Simulation summary

## amorphous SiO₂ surface with OH at an areal density of 4.1 nm⁻², surface O atom (bonded to Si, and to Ta of the adsorbate; 0.4 Å below the adsorbate-free surface's top heavy atom) beside reacted Ta(NMe2)5 (turned into C10H31N5Ta (with H from the slab, on O)), adsorption density 0.69 nm⁻²
r2SCAN+rVV10 results
remark: one small patch, and a learned potential made the glass; the surface is metastable, as it has a lower form; other products may be lower
O-Si bond distance: 1.59 Å
d(O–Ta_ads): 2.03 Å